Crystal & Symmetry & Case & Functional & Remark & Calculated band gap [eV] & lab value \\
\hline
Al6AsN5 & P31m & - & PBE0 & - & 4.7 & - \\
BeZn₄S₅ & No. 119 & (100) surface plane, thickness t = 5.6 Å & HSE06 & - & 3.0 & - \\
NbPt₂Pd₆ & No. 12 & (001) surface plane, thickness t = 5.9 Å & SCAN+rVV10 & - & 0.0 & - \\
FePt2Zn & P4/mmm & - & HSE06 & - & 0.0 & - \\
Hf₃Rh₂CuGaAl₂ & No. 38 & (010) surface plane, thickness t = 6.2 Å & HSE06 & - & 0.0 & - \\
PtPd₂Au & No. 166 & (112̄0) surface plane, thickness t = 11.1 Å & HSE12s & - & 0.0 & - \\
Ti₆SnSb₂ & - & (101̄0)-oriented slab, thickness: approx. 12 Å, indexing: ordered cell, substitution: Ta for outermost Ti & HSE06 & - & 0.0 & - \\
Ta₅Sb₄ & No. 87 & - & HISS & - & 0.0 & - \\
MoRh & P4/mmm & - & r2SCAN & - & 0.0 & MoRh (phase not stated): band gap 0 eV (a metal, no gap) \\
BaCuBSe₃ & No. 12 & - & PBEsol & - & 0.6 & - \\
Ta₂Co₃Cu₃ & No. 8 & (010) surface plane, thickness t = 5.4 Å & HISS & - & 0.0 & - \\
Mn₃Au₄ & No. 139 & (110) surface plane, thickness t = 9.3 Å & r2SCAN & not the ground state & 0.0 & - \\
Rh₃NiAl₄ & No. 123 & - & v2-sregTM & - & 0.0 & - \\
Cs2ScAgF6 & Fm-3m & - & BEEF-vdW & - & 4.0 & - \\
Fe₃Pt₄Ni₂ & No. 12 & (100) surface plane, thickness t = 7.8 Å & HSE12s & - & 0.0 & - \\
RuCuZn2 & R-3m & (11-20) surface, 13.4 Å film & HSEsol & - & 0.0 & - \\